amorphous InGaZnO4 generated with a cooling rate of 3 K/ps, O atom (bonded to 3 Ga; 3.05 Å from the defect) at an O vacancy (charge 0; the missing O was bonded to 2 In, 1 Ga and 1 Zn; nearest metals Zn at 1.5 Å, In at 1.9 Å, Ga at 2.1 Å, In at 3.0 Å and Ga at 3.6 Å) by LAK on r2SCAN geometries (remark: such values missed their lab check; a learned potential made the glass; includes a lasting rearrangement of the glass) -> nuclear quadrupole coupling constant C_Q of ¹⁷O 4.50 MHz